Within r2SCAN+rVV10, ScTaS4 (P2/m) (remark: doubtful: it includes the strain energy of another functional's geometry) is found to have a heat of formation of -1.59 eV/atom. Within DFT-r2SCAN, NSiY3 (Cmcm) (ε_biax = -0.5% in the (001) plane) is found to have an a-axis lattice constant of 3.699 angstrom, a unit cell dimension b of 12.13 angstrom, a c-axis length of 9.298 angstrom, a density of 4.917 g cm⁻³, a mean nearest-neighbour distance of 2.541 angstrom and a shortest Y–neighbor distance in the first coordination shell of 2.429 angstrom.